Simulation summary

| Formula | Symmetry | Case | Theory | Remark | Result |
|---|---|---|---|---|---|
| GdH2O2Cl | P2_1/m, #11 | neutral Gd vacancy defect (Vac_{Gd}), 24 atoms/cell | PBEsol+SOC | doubtful | net spin moment of the cell 21.86 μB; largest spin moment on one atom 6.754 μB; largest orbital moment on one atom, in size 0.016 μB |
| SnGeSe2 | Pmn2_1, #31 | Al dopant on a Sn site (Al_{Sn}), 25% Al doping | SCAN | - | net spin moment of the cell 1 μB; largest spin moment on one atom 0.187 μB |
| CsLiFeS2 | Cmme | P substituting for S, 1 in 12 | PBEsol | doubtful: the moment doesn't fit the electron count, so bands are partly filled on this k-mesh | net spin moment of the cell 20.77 μB; largest spin moment on one atom 3.150 μB |
| Rb2FeI4 | P2_1, #4 | neutral Rb vacancy defect (Vac_{Rb}) (7-fold site), 28 atoms/cell | HSE06 | - | net spin moment of the cell 17 μB; largest spin moment on one atom 3.868 μB |
| LiCa2ReO6 | C2/m, #12 | neutral Li vacancy defect (Vac_{Li}), 40 atoms/cell | HSE06 | - | net spin moment of the cell 1 μB; largest spin moment on one atom 0.079 μB |
| Li4ZnN2 | R-3m, #166 | neutral N vacancy defect (Vac_{N}), 28 atoms/cell | PBEsol+D3(BJ) | doubtful | net spin moment of the cell 0.124 μB; largest spin moment on one atom 0.014 μB |
| delafossite LaCuO2 | R-3m | Gd substituting for La, 1 in 13 | PBEsol | - | net spin moment of the cell 7 μB; largest spin moment on one atom 6.783 μB |
| Tl2CuAsO4 | P2_1, #4 | neutral Tl vacancy defect (Vac_{Tl}) (3-fold site), 32 atoms/cell | PBEsol | - | net spin moment of the cell 1 μB; largest spin moment on one atom 0.205 μB |
| CaNi2P2O8 | R-3 | Ba substituting for Ca, 1 in 4 | r2SCAN+rVV10 | - | net spin moment of the cell 0.000 μB; largest spin moment on one atom 1.697 μB |
| wolframite-type MgMoO4 | P2/c, #13 | Sc dopant on a Mo site (Sc_{Mo}), 1 out of 4 | SCAN+rVV10 | - | net spin moment of the cell 3 μB; largest spin moment on one atom 0.708 μB |
| lithium niobate-type MgTiO3 | - | Bi dopant on a Ti site (Bi_{Ti}), 1 out of 8 | optB88-vdW | - | net spin moment of the cell 1 μB; largest spin moment on one atom 0.161 μB |
| MgZnSe2 | Pmc21 | As substituting for Se (site 2 of 2), 1 in 16 | PBEsol | - | net spin moment of the cell 1 μB; largest spin moment on one atom 0.311 μB |
| BeZn3S2Se2 | Cmm2, #35 | neutral Be vacancy defect (Vac_{Be}), 32 atoms/cell | r²SCAN | doubtful: the moment doesn't fit the electron count, so bands are partly filled on this k-mesh | net spin moment of the cell 0.889 μB; largest spin moment on one atom 0.158 μB |
| In4GaAlP6 | P3m1, #156 | neutral P vacancy defect (Vac_{P}) (site 2 of 6), 48 atoms/cell | PBEsol | doubtful: the moment doesn't fit the electron count, so bands are partly filled on this k-mesh | net spin moment of the cell 0.556 μB; largest spin moment on one atom 0.035 μB |
| SrO2 | Cmcm, #63 | Ce dopant on a Sr site (Ce_{Sr}), 1 out of 12 | PBEsol | doubtful | net spin moment of the cell 2 μB; largest spin moment on one atom 0.566 μB |
| SrSnO3 | Imma, #74 | Re dopant on a Sr site (Re_{Sr}), 1 out of 8 | r2SCAN+rVV10 | doubtful: the moment doesn't fit the electron count, so bands are partly filled on this k-mesh | net spin moment of the cell 3.957 μB; largest spin moment on one atom 2.229 μB |
| ZnB2C8N8 | - | neutral C vacancy defect (Vac_{C}) (site 1 of 2) in a sheet, 19 atoms/cell | PBEsol | - | net spin moment of the cell 2 μB |
| Sb2SnSe5 | P1, #1 | neutral Sb vacancy defect (Vac_{Sb}) (site 1 of 2), 32 atoms/cell | mBEEF | - | net spin moment of the cell 0.999 μB; largest spin moment on one atom 0.327 μB |
| Zr2MoB6 | P6/mmm, #191 | Ti dopant on a Zr site (Ti_{Zr}), 1 out of 12 | LDA | doubtful: the cells may be in different spin or electronic states, so their differences needn't come from the stated change | net spin moment of the cell 0.144 μB |
| Fr2NaTlF6 | Fm-3m, #225 | O dopant on a F site (O_{F}), 16.7% O doping | PBEsol | - | net spin moment of the cell 1 μB; largest spin moment on one atom 0.882 μB |
| ScBi2SbSe6 | - | As substituting for Se (site 2 of 6) in a sheet, 1 in 24 | HSE06 | doubtful | net spin moment of the cell 0.500 μB; largest spin moment on one atom 0.079 μB |
| CsHf2Br9 | P2/c, #13 | S dopant on a Br site (S_{Br}) (site 2 of 5), 1 out of 36 | vdW-DF-cx | - | net spin moment of the cell 1 μB; largest spin moment on one atom 0.773 μB |
| monoclinic LaNbO4 | - | Fe dopant on a Nb site (Fe_{Nb}), 1 out of 4 | LDA | - | net spin moment of the cell 2.999 μB; largest spin moment on one atom 2.066 μB |
| ScCo | Pm-3m | Ti substituting for Sc, 1 in 16 | r²SCAN | doubtful: the moment doesn't fit the electron count, so bands are partly filled on this k-mesh | net spin moment of the cell 4.111 μB; largest spin moment on one atom 1.071 μB |